Simulation summary

Calculations on Fe replacing Si in α-quartz SiO2 [No. 154] (charge 0, spin 2, about C2 symmetry, nucleus: O with 2 Si at 1.61 to 1.62 Å, 3.51 Å from the atom with the most spin, mean of 2 alike) with PBEsol on HSE06 geometries yield an isotropic ¹⁷O hyperfine coupling a of -0.80 MHz, an axial ¹⁷O hyperfine coupling b (A∥ = a + 2b) of -0.31 MHz, a quadrupole coupling eQVzz/h of ¹⁷O of -5.22 MHz and a net spin on the atom (in its Voronoi cell) of 0.004 electrons.
With PBEsol on HSE06 geometries, we obtain for Ni on Ga's site in β-Ga2O3 [C2/m] (charge -1, spin 1, on the Ga site with 6 O at a mean 2.00 Å, about Cs symmetry, nucleus: O with 3 Ga at 1.84 to 2.03 Å and 1 Ni at 2.06 Å, 2.06 Å from the atom with the most spin) an isotropic ¹⁷O hyperfine coupling a of -21.1 MHz, an axial ¹⁷O hyperfine coupling b (A∥ = a + 2b) of -5.94 MHz, a quadrupole coupling eQVzz/h of ¹⁷O of -2.83 MHz and a net spin on the atom (in its Voronoi cell) of 0.063 electrons.
Calculations on Co replacing Hf in monoclinic HfO2 [No. 14] (charge -2, spin 3/2, about C1 symmetry, nucleus: O with 2 Hf at 1.98 to 2.05 Å and 1 Co at 2.09 Å, 2.09 Å from the atom with the most spin) with r2SCAN on HSE06 geometries (remark: in a test radical the isotropic part was over 25% off the all-electron value) yield an isotropic ¹⁷O hyperfine coupling a of -14.4 MHz and an axial ¹⁷O hyperfine coupling b (A∥ = a + 2b) of -2.68 MHz.
With DD-PBE0 on HSE06 geometries, we obtain for C replacing O complexed with a H interstitial in ZrHfO4 [No. 7] (polar orthorhombic phase, Hf and Zr in alternate (001) planes, charge 0, spin 1/2, on the O site with 2 Hf and 1 Zr at a mean 2.11 Å, about C1 symmetry, nucleus: O with 2 Zr at 2.03 to 2.14 Å and 1 Hf at 2.18 Å, 2.76 Å from the atom with the most spin) (remark: this charge is never the stable one) an isotropic ¹⁷O hyperfine coupling a of -12.5 MHz, an axial ¹⁷O hyperfine coupling b (A∥ = a + 2b) of -6.72 MHz, a quadrupole coupling eQVzz/h of ¹⁷O of 1.36 MHz and a net spin on the atom (in its Voronoi cell) of 0.044 electrons.
With PBEsol on HSE06 geometries, we obtain for Si on Al's site next to interstitial H in alpha-Al2O3 [R-3c] (charge +1, spin 1/2, about C1 symmetry, nucleus: O with 4 Al at 1.85 to 2.00 Å and 1 H at 2.03 Å, 2.03 Å from the atom with the most spin) (remark: this charge is never the stable one) an isotropic ¹⁷O hyperfine coupling a of -38.4 MHz, an axial ¹⁷O hyperfine coupling b (A∥ = a + 2b) of -10.0 MHz, a quadrupole coupling eQVzz/h of ¹⁷O of 2.06 MHz and a net spin on the atom (in its Voronoi cell) of 0.058 electrons.
Calculations on an O-site vacancy in zircon-type HfSiO4 (charge -3, spin 1/2, about Cs symmetry, nucleus: O with 1 Si at 1.62 Å and 2 Hf at 2.16 to 2.17 Å, 3.69 Å from the atom with the most spin, mean of 2 alike) with r2SCAN on HSE06 geometries (remark: the state is in doubt; in a test radical the isotropic part was over 25% off the all-electron value) yield an isotropic ¹⁷O hyperfine coupling a of -20.0 MHz and an axial ¹⁷O hyperfine coupling b (A∥ = a + 2b) of -2.75 MHz.
With r2SCAN on HSE06 geometries, we obtain for F on O's site next to N on O's site in wurtzite ZnO [P63mc] (charge +1, spin 1/2, about Cs symmetry, nucleus: O with 4 Zn at 1.93 to 1.98 Å, 3.21 Å from the atom with the most spin, mean of 2 alike) (remark: in a test radical the isotropic part was over 25% off the all-electron value) an isotropic ¹⁷O hyperfine coupling a of -1.80 MHz and an axial ¹⁷O hyperfine coupling b (A∥ = a + 2b) of -2.30 MHz.
Calculations on Hf replacing In complexed with interstitial O in ZnGaInO4 [No. 10] (Ga and Zn ordered in rows, charge +2, spin 1/2, on the In site with 6 O at a mean 2.19 Å, about Cs symmetry, nucleus: O with 1 Zn at 2.03 Å, 1 Hf at 2.17 Å and 2 In at 2.17 to 2.19 Å, 2.67 Å from the atom with the most spin, mean of 2 alike) with DD-PBE0 on HSE06 geometries yield an isotropic ¹⁷O hyperfine coupling a of -4.16 MHz, an axial ¹⁷O hyperfine coupling b (A∥ = a + 2b) of -2.97 MHz and a net spin on the atom (in its Voronoi cell) of 0.015 electrons.